Computed values

r²SCAN predicts that hexagonal Al2AsTe (#194) has a volume of 28 Å^3/atom.